Simulation summary

GaAl7Sb2As6 (Pm) / LDA (remark: doubtful: it includes the strain energy of another functional's geometry) / formation energy per atom: -0.35 eV/atom